DFT results

- cadmium diarsenide in No. 98: PBEsol lattice constant a 7.960 angstrom, unit cell dimension c 4.672 angstrom, density ρ 5.885 g/cm³, ⟨dNN⟩ 2.533 angstrom, shortest As–neighbor distance in the first coordination shell 2.453 angstrom, longest As bond length in the first coordination shell 2.692 angstrom [experiment: a = 7.95, c = 4.67 Å (powder, X-ray diffraction), density = 5.88 g/cm³ (tetragonal)]
- potassium sodium niobate in No. 6, (001) biaxial strain, ε = -1.5%: HSE06 theoretical electronic band gap 3.40 eV
- In2GaAl2Sb5 in R3m: HSE12 electron effective mass m* 0.08 m0
- ZnHOF in No. 160, initial structure: R3m: LDA (remark: doubtful: it includes the strain energy of another functional's geometry) ΔHf -1.89 eV atom⁻¹
- ordered Pd2Ge0.5Si0.5 in No. 123: r²SCAN-L average volume per atom 16.3 Å^3/atom
- FrNa2AsO4 in No. 121: r²SCAN+D3(BJ) ΔHf -1.85 eV atom⁻¹
- L11 PdPt in R-3m: r²SCAN+D3(BJ)-ATM product of resistivity and electron mean free path in the ab plane 4.252 10⁻¹⁶ Ω m², ρ0 × λ (∥ c) 5.027 10⁻¹⁶ Ω m²
- Ir3Ga2Al in P4/mmm, +1.5% biaxial strain in the (001) plane, other dimensions held: r²SCAN lowest zone-center optical phonon frequency (negative if imaginary) 62.64 cm⁻¹
- Ba4N2Se in No. 63: DD-r²SCANH theoretical electronic band gap 1.14 eV
- TiTaGe in Pmmn: PBEsol B0 161 GPa
- Zn3Se2Te in P3m1: r²SCAN lowest zone-center optical phonon frequency (negative if imaginary) 43.52 cm⁻¹, κl,avg (300 K) 11.91 W m⁻¹ K⁻¹, in-plane (⊥ c) lattice thermal conductivity at 300 K 12.33 W m⁻¹ K⁻¹, c-axis lattice thermal conductivity at 300 K 11.07 W m⁻¹ K⁻¹, orientation-averaged phonon thermal conductivity at 300 K for isotopically pure material 12.49 W m⁻¹ K⁻¹
- MgPtAgIn in No. 216, at the lattice parameters of MgPtCuIn: HSE06 average DOS within approximately ±0.2 eV of the Fermi level 0.236 states/eV per atom, average vF 14.02 10⁵ m/s